First-principles data

compound, symmetry, case, theory, work function Φ [eV]
trigonal NbWMn₄(101̄0), "P3̄m1, #164", 8.1 Å thin film, DFT (PBEsol), 4.3
hexagonal La₂GaAl₂Ge(112̄0), "P6̄m2, #187", 4.3 Å thin film, r2SCAN meta-GGA, 3.6